First-principles data

| compound | space group | theory | result |
|---|---|---|---|
| Hf3PdAu2Al3 | P-62m | r²SCAN | nearest neighbours (Au–Al) 2.60 Å; nearest neighbours (Pd–Al) 2.62 Å; nearest neighbours (Hf–Pd) 2.81 Å |
| LiNpBr4 | Imma, no. 74 | r²SCAN+rVV10 | distance to the next valence band of its spin 0.00 eV |
| Sr2RhCuZn6 | Fm-3m, no. 225 | r²SCAN | states at the Fermi level per eV per atom of its element (Sr 4d) 0.59; states at the Fermi level per eV per atom of its element (Rh 4d) 0.45; states at the Fermi level per eV per atom of its element (Cu 3d) 0.042; states at the Fermi level per eV per atom of its element (Zn 3d) 0.004 |
| LaMgPd4Al2 | R-3m, no. 166 | r²SCAN | elastic constant (C11) 169 GPa; elastic constant (C12) 96.1 GPa; elastic constant (C13) 73.6 GPa; elastic constant (C33) 146 GPa; elastic constant (C44) 27.9 GPa; elastic constant (C14) -5.5 GPa |
| CaTiIr2 | P4/mmm, no. 123 | r²SCAN | unscreened plasma energy of free electrons 5.41 eV; least unscreened plasma energy over polarisations 5.14 eV; lowest plasmon 11.29 eV; sunlight absorbed by an opaque piece 43 %; daylight through a 10 nm film 23 %; width of hyperbolic range 0.00 eV |
| Y3Ir2Ga7 | Cmmm, no. 65 | r²SCAN | electrons per atom (filled shells, Y 4d) 2.0; band centre from the Fermi level (filled shells, Y 4d) -2.46 eV; electrons per atom (filled shells, Ir 5d) 8.1; band centre from the Fermi level (filled shells, Ir 5d) -2.90 eV; electrons per atom (filled shells, Ga 4s) 1.1; band centre from the Fermi level (filled shells, Ga 4s) -6.63 eV |
| FrMgSbTe3 | P21/m, no. 11 | r²SCAN+rVV10 | mean Bader charge (Fr) 0.78 e; mean Bader charge (Mg) 1.59 e; mean Bader charge (Sb) 0.68 e; mean Bader charge (Te) -1.02 e |
| V3Mn2Al3 | Immm | r²SCAN | reflectance (450 nm) 50 %; reflectance (550 nm) 50 %; reflectance (633 nm) 51 %; reflectance (650 nm) 51 % |